Computed values

| Formula | System | Method | O-H distance (bond that the reaction breaks) [Å] | O-H Mayer bond order (bond that the reaction breaks) | Rh-O distance (bond that the reaction forms) [Å] | Rh-O Mayer bond order (bond that the reaction forms) | Rh-H distance (bond that the reaction forms) [Å] | Rh-H Mayer bond order (bond that the reaction forms) |
|---|---|---|---|---|---|---|---|---|
| the reactant complex of the gas-phase oxidative addition Rh(EtCp)(CO) + CH3OH → RhH(CH3O)(EtCp)(CO) | singlet | ωB97X-D3(BJ) | 0.96 | 0.95 | 2.20 | 0.26 | 2.65 | 0.00 |